{"compound": "Ta2V3Fe", "space_group": "R-3m", "method": "hybrid DFT (HSE06)", "remark": "without LO-TO splitting", "top zone-centre optical mode [1/cm]": 429}
{"compound": "WMoIrNi", "space_group": "Pmmm", "method": "SevenNet-l3i5 (machine-learned potential)", "remark": "without LO-TO splitting", "top zone-centre optical mode [1/cm]": 202}
{"compound": "TaVTi4Ga2", "space_group": "I4/mmm", "system": "-1% biaxial strain in the (001) plane", "method": "SevenNet-l3i5 (machine-learned potential)", "remark": "doubtful: it relaxed to a cell whose proportions differ from the given one's by over 8%; without LO-TO splitting", "top zone-centre optical mode [1/cm]": 285}
{"compound": "TiMo5", "space_group": "Cmmm", "method": "DFT (r2SCAN)", "remark": "without LO-TO splitting", "top zone-centre optical mode [1/cm]": 287}
{"compound": "antiperovskite Mg₃NBi", "method": "PET-OMat-S+D3(BJ) (machine-learned potential)", "remark": "without LO-TO splitting", "top zone-centre optical mode [1/cm]": 439}
{"compound": "RbCd₄P₂As", "space_group": "R3̄m", "system": "under biaxial strain of +1.5% in the (0001) plane", "method": "MACE-MPA-0 (machine-learned potential)", "remark": "without LO-TO splitting", "top zone-centre optical mode [1/cm]": 244}
{"compound": "HfTa2WO10", "space_group": "P4mm", "method": "DFT-PBEsol", "remark": "without LO-TO splitting", "top zone-centre optical mode [1/cm]": 1015}
{"compound": "NbCu₅", "space_group": "Cmmm", "method": "hybrid DFT (HSE06)", "remark": "without LO-TO splitting", "top zone-centre optical mode [1/cm]": 243}
{"compound": "BaPt3Cu2", "space_group": "P6/mmm", "method": "PET-OMat-S (machine-learned potential)", "remark": "without LO-TO splitting", "top zone-centre optical mode [1/cm]": 231}
{"compound": "IrCuAl₄", "space_group": "P4/mcc", "method": "hybrid DFT (HSE06)", "remark": "without LO-TO splitting", "top zone-centre optical mode [1/cm]": 368}
{"compound": "MnCo2AuN", "space_group": "P4/mmm", "method": "DFT (r2SCAN)", "remark": "doubtful: two programs disagree under PBEsol; without LO-TO splitting", "top zone-centre optical mode [1/cm]": 640}
{"compound": "Al₂CF₂", "space_group": "P3̄m1", "method": "PET-MAD-S 1.6 (machine-learned potential)", "remark": "without LO-TO splitting", "top zone-centre optical mode [1/cm]": 810}
{"compound": "Sc₂SiGeO₇", "space_group": "Cm", "method": "DFT-PBEsol", "remark": "without LO-TO splitting", "top zone-centre optical mode [1/cm]": 1068}
{"compound": "MgCdZn₂TeSe₃", "space_group": "Cm", "system": "under +2.25% shear between [010] and [001]", "method": "DFT (r2SCAN)", "remark": "without LO-TO splitting", "top zone-centre optical mode [1/cm]": 295}
{"compound": "L12 Ni₃Ge", "method": "rev-vdW-DF2", "remark": "without LO-TO splitting", "top zone-centre optical mode [1/cm]": 290}
{"compound": "Cs₂MgH₄", "space_group": "I4/mmm", "method": "hybrid DFT (HSE06)", "remark": "without LO-TO splitting", "top zone-centre optical mode [1/cm]": 1038}
{"compound": "Pb₂Sn₂SSe₃", "space_group": "Pmm2", "system": "-0.75% [010] uniaxial strain", "method": "BEEF-vdW", "remark": "without LO-TO splitting", "top zone-centre optical mode [1/cm]": 184}
{"compound": "In₂AuBi₃", "space_group": "Cm", "method": "DFT (r2SCAN)", "remark": "without LO-TO splitting", "top zone-centre optical mode [1/cm]": 126}
{"compound": "Zn2SeTe", "space_group": "P3m1", "method": "PET-OMAD-S (machine-learned potential)", "remark": "without LO-TO splitting", "top zone-centre optical mode [1/cm]": 209}
{"compound": "Ti₂Co", "space_group": "I4/mmm", "method": "PET-OMat-S (machine-learned potential)", "remark": "without LO-TO splitting", "top zone-centre optical mode [1/cm]": 330}
{"compound": "NbW₃CN₃", "space_group": "Amm2", "method": "DFT-PBEsol", "remark": "without LO-TO splitting", "top zone-centre optical mode [1/cm]": 667}
{"compound": "YAlO₃", "space_group": "Imma", "method": "DFT-PBEsol", "remark": "without LO-TO splitting", "top zone-centre optical mode [1/cm]": 757}
{"compound": "TiRhCuGa", "space_group": "F4̄3m", "system": "(111) in-plane biaxial strain of +2.4%, no out-of-plane cell relaxation", "method": "DFT-PBEsol", "remark": "without LO-TO splitting", "top zone-centre optical mode [1/cm]": 223}
{"compound": "Cd₄SSe₃", "space_group": "Pm", "system": "under biaxial strain of +0.8% in the (001) plane", "method": "PET-OMat-S (machine-learned potential)", "remark": "without LO-TO splitting", "top zone-centre optical mode [1/cm]": 242}